Calculated properties

Compound & Space group & System & Method & Remark & Result \\
\hline
amorphous multicomponent oxide with In, Ga and Zn cations in a mole ratio of 1:3:6 & - & O atom (neighbours Ga at 1.81 Å (which has 4 O), Zn at 1.88 Å (4 O), Zn at 1.91 Å (4 O); 2.96 Å from the defect) at an O vacancy (charge +2; the missing O was bonded to 1 Ga and 3 Zn; nearest metals Zn at 2.0 Å, Zn at 2.5 Å, Zn at 2.7 Å, Ga at 2.8 Å and Ga at 3.1 Å) & HSE06 ΔSCF on r2SCAN geometries & not checked against measurements; a learned potential made the glass; includes a lasting rearrangement of the glass; without the cell's charged background, about 0.2 eV higher per unit of positive charge & O 1s XPS binding energy shift vs. the mean over O atoms in the defect-free film -0.43 eV \\
metal-insulator-metal stack (amorphous Al2O3, W(110) electrodes, O excess of 6.2 atoms/nm²) & - & added O atom (bonded to 6 W at 1.95 to 2.63 Å; 3.3 Å into the electrode from the electrode's outer plane) at interstitial O (3.3 Å into the electrode from the electrode's outer plane) in a stack & LAK ΔSCF on r2SCAN geometries & atoms' shifts narrowly missed their lab check; one small model of the interface; the stack has a lower, rebuilt form; the shift's zero is unsure by a few tenths of an eV; includes this model's interface dipole & O 1s CLS vs. the mean BE 3–5.5 Å from the metal in defect-free a-Al2O3 -0.20 eV \\
amorphous multicomponent oxide with In, Ga and Zn cations in a mole ratio of 10:1:1 & - & O atom (of a hydroxyl; neighbours In at 2.24 Å (which has 6 O), In at 2.28 Å (6 O), In at 2.36 Å (6 O); H at 0.974 Å; 0.97 Å from the defect) at interstitial H (charge +1; as a hydroxyl; nearest metals In at 2.5 Å, In at 2.6 Å, In at 2.7 Å, In at 2.9 Å and In at 3.1 Å) & HSE06 ΔSCF on r2SCAN geometries & a learned potential made the glass; includes a lasting rearrangement of the glass; without the cell's charged background, about 0.2 eV higher per unit of positive charge & O 1s XPS binding energy shift vs. the mean over O atoms in the defect-free film 1.98 eV \\
amorphous InGaZnO4 (cooled at 270 K/ps) & - & O atom (neighbours Ga at 1.88 Å (which has 4 O), Zn at 2.02 Å (4 O), Zn at 2.07 Å (4 O), In at 2.35 Å (5 O); 2.53 Å from the defect) at interstitial H (charge -1; as H on metal; nearest metals Zn at 1.6 Å, In at 1.8 Å, Ga at 2.5 Å, Zn at 3.0 Å and In at 3.2 Å) & LAK ΔSCF on r2SCAN geometries & not checked against measurements; a learned potential made the glass; usually not the lowest form at this charge; without the cell's charged background, about 0.2 eV higher per unit of positive charge & O 1s XPS binding energy shift vs. the mean over O atoms in the defect-free film 0.23 eV \\
amorphous Al2O3 on amorphous SiO2 & - & O atom (bonded to 1 H at 1.00 Å and 2 Al at 1.77 to 1.80 Å; bonded to the added H; 1.2 Å into the amorphous Al2O3 from the interface) at interstitial H (charge +1; 0.4 Å into the amorphous Al2O3 from the interface) in a stack & r2SCAN ΔSCF on HSE06 geometries & atoms' shifts narrowly missed their lab check; one small model of the interface & O 1s BE shift (reference: mean peak position inside the amorphous Al2O3, defect absent) 2.63 eV \\
amorphous gallium-zinc oxide (5:1 Ga:Zn) & - & O atom (neighbours Ga at 1.81 Å (which has 4 O), Ga at 1.84 Å (4 O), Zn at 2.12 Å (5 O); 2.68 Å from the defect) at an O vacancy holding one H (charge +1; as H on metal; the missing O was bonded to 3 Ga; nearest metals Ga at 2.0 Å, Ga at 2.4 Å, Ga at 2.5 Å, Ga at 3.1 Å and Zn at 3.5 Å) & LAK ΔSCF on r2SCAN geometries & not checked against measurements; a learned potential made the glass; without the cell's charged background, about 0.2 eV higher per unit of positive charge & O 1s XPS binding energy shift vs. the mean over O atoms in the defect-free film -0.19 eV \\
amorphous indium-gallium oxide (1:1 In:Ga) & - & O atom (of a hydroxyl; neighbours Ga at 1.88 Å (which has 4 O), Ga at 1.96 Å (6 O); H at 1.002 Å; 1.0 Å from the defect) at interstitial H (charge -1; as a hydroxyl; nearest metals Ga at 2.4 Å, Ga at 2.4 Å, Ga at 2.6 Å, In at 2.9 Å and In at 3.1 Å) & LAK ΔSCF on r2SCAN geometries & a learned potential made the glass; it may ionize in a larger cell; metals trap two of the electrons, and in HSE06 such forms are almost never as stable as charge +1; includes a lasting rearrangement of the glass; without the cell's charged background, about 0.2 eV higher per unit of positive charge & O 1s XPS binding energy shift vs. the mean over O atoms in the defect-free film 1.10 eV \\
OH-terminated m-HfO2(-111) (terminal OH: 2.3 nm⁻², bridging OH: 2.3 nm⁻²) & - & O atom (in CH3O; bonded to C, and to Hf of the surface; accepting 2 H bonds from O) of reacted SiMe3(OMe) (split into C3H9Si (on O) and CH3O (on Hf)), adsorbate coverage of 0.76 per nm² & HSE06 ΔSCF on r2SCAN+rVV10 geometries & not checked against measurements; other products may be lower & core-level O 1s binding-energy shift (relative to O bonded to C and Si in gaseous SiMe3(OMe)) -1.50 eV \\
Ru(0001)-p(2×2)-O (θ = 1/4, hcp sites) & - & O atom (bonded to C, and to Ru of the surface) of intact adsorbed MeCHO, adsorbate coverage of 0.99 per nm² & RPBE ΔSCF on r2SCAN+rVV10 geometries & not checked against measurements & core-level O 1s binding-energy shift (relative to O bonded to C in gaseous MeCHO, after adding the adsorbate-free surface's work function) -1.43 eV \\
amorphous Ga2O3 & - & O atom (neighbours Ga at 1.85 Å (which has 5 O), Ga at 1.87 Å (4 O), Ga at 1.92 Å (5 O)), defect-free, quenched sample 3 & r2SCAN ΔSCF & not checked against measurements; a learned potential made the glass & O 1s XPS binding energy shift vs. the mean over O atoms in the defect-free film -0.22 eV \\
amorphous Al2O3 on amorphous InGaZnO4 & - & O atom (bonded to 1 H at 0.97 Å, 1 Ga at 1.86 Å and 1 Al at 2.06 Å; bonded to the added H; 0.7 Å into the amorphous InGaZnO4 from the interface) at an O vacancy with added 2 H (charge +4; 1.8 Å into the amorphous InGaZnO4 from the interface) in a stack & r2SCAN ΔSCF on HSE06 geometries & atoms' shifts narrowly missed their lab check; one small model of the interface; includes a wider rearrangement of the stack; atoms move off their sites; the passivant doesn't stay bonded at the defect; the defect has rebonded away from its first site & O 1s BE shift (reference: mean peak position inside the amorphous InGaZnO4, defect absent) 3.04 eV \\
bixbyite In2O3 & - & point defect Pb(In), charge +1, on the In site with 6 O at 2.13 to 2.23 Å, atom: O with 1 Pb at 2.14 Å and 3 In at 2.21 to 2.26 Å, 2.1 Å from the defect & PBEsol ΔSCF on r2SCAN geometries & such values missed their lab check & O 1s core-level shift relative to the perfect crystal 0.58 eV \\
amorphous HfO2 between TiN(001) electrodes & - & added O atom (bonded to 1 Ti at 1.89 Å and 2 Hf at 2.00 to 2.05 Å; 1.7 Å into the amorphous HfO2 from the electrode's outer plane) at interstitial O (1.7 Å into the amorphous HfO2 from the electrode's outer plane) in a stack & PBEsol ΔSCF on r2SCAN geometries & atoms' shifts narrowly missed their lab check; one small model of the interface; the stack has a lower, rebuilt form; includes a wider rearrangement of the stack; atoms move off their sites; the shift's zero is unsure by a few tenths of an eV & O 1s CLS vs. the mean BE 3–5.5 Å from the metal in defect-free a-HfO2 -0.81 eV; O 1s binding energy shift due to initial-state effects, taking as reference the mean line 3 to 5.5 Å from the metal in the defect-free amorphous HfO2 layer -0.67 eV; final-state term of ΔEB(O 1s) relative to the mean EB at 3–5.5 Å from the metal in defect-free amorphous HfO2 -0.14 eV \\
amorphous multicomponent oxide with In, Ga and Zn cations in a mole ratio of 5:1:6 & - & O atom (neighbours Zn at 1.93 Å (which has 4 O), Zn at 1.95 Å (3 O), In at 2.06 Å (4 O); 3.0 Å from the defect) at an O vacancy holding one H (charge -1; as H on metal; the missing O was bonded to 1 In, 1 Ga and 1 Zn; nearest metals Ga at 1.8 Å, Zn at 2.1 Å, In at 2.7 Å, In at 3.0 Å and Zn at 3.0 Å) & HSE06 ΔSCF on r2SCAN geometries & not checked against measurements; a learned potential made the glass; it may ionize in a larger cell; metals trap two of the electrons, and in HSE06 such forms are almost never as stable as charge +1; includes a lasting rearrangement of the glass; without the cell's charged background, about 0.2 eV higher per unit of positive charge & O 1s XPS binding energy shift vs. the mean over O atoms in the defect-free film 0.15 eV \\
HfO2 on SiO2/Si(001) & - & O atom (bonded to 2 Si at 1.64 Å with an angle of 149°; 1.6 Å from the defect's centre; at the Si/SiO2 interface at the channel's lower face) at a Si dangling bond (backed by two Si and one O) (charge 0; spin moment 1 μB; 0.5 Å into the Si from the Si/SiO2 interface at the channel's lower face) in a stack & r2SCAN ΔSCF on HSE06 geometries & atoms' shifts narrowly missed their lab check; one small model of the interface; the mean of any spin-split line & EB(O 1s) − mean EB(O 1s, interior of defect-free a-SiO2 on the upper channel face) -1.26 eV \\
Si0.5Ge0.5(100)-(2×1):H with one H per dimer atom & - & O atom (in C5H11O2; bonded to C, and to Si of the surface) of reacted tBuCOOH (turned into C5H11O2 (with H from the slab, on Si)), adsorbate coverage of 0.82 per nm² & PBEsol ΔSCF on r2SCAN+rVV10 geometries & not checked against measurements; one random arrangement of the alloy; other products may be lower & core-level O 1s binding-energy shift (relative to O bonded to C in gaseous tBuCOOH) -1.60 eV \\
amorphous multicomponent oxide with In, Ga and Zn cations in a mole ratio of 5:1:3 & - & O atom (neighbours In at 2.09 Å (which has 5 O), In at 2.11 Å (5 O), In at 2.15 Å (5 O); 1.93 Å from the defect) at an O vacancy (charge +2; the missing O was bonded to 4 In; nearest metals In at 2.1 Å, In at 2.4 Å, In at 2.5 Å, In at 2.6 Å and Zn at 3.7 Å) & LAK ΔSCF on r2SCAN geometries & not checked against measurements; a learned potential made the glass; without the cell's charged background, about 0.2 eV higher per unit of positive charge & O 1s XPS binding energy shift vs. the mean over O atoms in the defect-free film 0.13 eV \\
o-Hf0.5Zr0.5O2(100) on a-SiO2 & - & O atom (bonded to 3 Si at 1.75 to 1.82 Å; 4.5 Å from the defect's centre; 5.1 Å into the amorphous SiO2 from the interface) at an O vacancy (charge +2; 3.3 Å into the amorphous SiO2 from the interface) in a stack & PBEsol ΔSCF on HSE06 geometries & atoms' shifts narrowly missed their lab check; one small model of the interface; the alloy is an ordered stand-in & O 1s core-level shift (CLS) referenced to the same atom in the defect-free cell 2.82 eV; contribution of initial-state effects to the oxygen 1s XPS shift compared with the same atom without the defect 3.20 eV; final-state component of the O 1s CLS vs. the same atom in the defect-free cell -0.38 eV \\
amorphous InGaZnO4 capped with amorphous SiO2 & - & O atom (bonded to 1 Si at 1.58 Å and 1 In at 1.98 Å with an angle of 153°; 2.7 Å from the defect's centre; 1.2 Å into the amorphous SiO2 from the interface) at an O vacancy (charge 0; 1.3 Å into the amorphous InGaZnO4 from the interface) in a stack & r2SCAN ΔSCF on HSE06 geometries & atoms' shifts narrowly missed their lab check; one small model of the interface; includes a wider rearrangement of the stack & O 1s core-level shift (CLS) referenced to the same atom in the defect-free cell 0.31 eV \\
α-cristobalite SiO2(101) with 4.9 single silanols per nm² & - & O atom (in C2H7O2Si; bonded to O and Si) of the adsorbed product of the step O-SiMe2(NMe2)* + H2O2 → O-SiMe2(OOH)* + HNMe2 (earlier: SiMe2(NMe2)2 binds at O-H and loses NMe2 as HNMe2), coverage 0.61 per nm² & r2SCAN ΔSCF on r2SCAN+rVV10 geometries & not checked against measurements; the product may have lower forms; less sure, as electrons probably drifted into a level that the hole pulls down & shift in oxygen 1s binding energy from that of oxygen bonded to hydrogen and oxygen in H2O2 vapor -2.06 eV; final-state (screening) part of the O 1s shift (relative to O bonded to H and O in gaseous H2O2) -1.87 eV \\
Al2O3 on In-terminated InP(001) & - & O atom (bonded to 3 Al at 1.75 to 1.92 Å; 2.4 Å into the amorphous Al2O3 from the interface) in a stack & r2SCAN ΔSCF on HSE06 geometries & atoms' shifts narrowly missed their lab check; one small model of the interface & ΔEB(O 1s) referenced to the average line position inside the a-Al2O3 layer -0.20 eV \\
amorphous multicomponent oxide with In, Ga and Zn cations in a mole ratio of 4:2:3 & - & O atom (neighbours Zn at 2.00 Å (which has 4 O), In at 2.09 Å (5 O), In at 2.20 Å (5 O), In at 2.45 Å (6 O); 2.23 Å from the defect) at an O vacancy (charge +2; the missing O was bonded to 2 In, 1 Ga and 1 Zn; nearest metals Zn at 2.0 Å, In at 2.3 Å, In at 2.4 Å, Ga at 2.5 Å and Ga at 2.7 Å) & LAK ΔSCF on r2SCAN geometries & not checked against measurements; a learned potential made the glass; without the cell's charged background, about 0.2 eV higher per unit of positive charge & O 1s XPS binding energy shift vs. the mean over O atoms in the defect-free film 0.17 eV \\
HfSiO4 & I41/amd & vacancy of Si, charge -4, atom: O with 2 Hf at 1.93 to 1.97 Å, 1.7 Å from the defect & HSE06 ΔSCF on r2SCAN geometries & such values missed their lab check & O 1s core-level shift relative to the perfect crystal -3.31 eV \\
amorphous La2O3 on amorphous HfO2 & - & O atom (bonded to 4 La at 2.23 to 2.72 Å; 1.5 Å into the amorphous La2O3 from the interface) in a stack & PBEsol ΔSCF on HSE06 geometries & atoms' shifts narrowly missed their lab check; one small model of the interface & ΔEB(O 1s) referenced to the average line position inside the a-La2O3 layer 0.07 eV; ΔEB(O 1s, initial state) relative to the amorphous La2O3 interior mean 0.16 eV; final-state part of the O 1s CLS (vs. a-La2O3 interior mean) -0.09 eV \\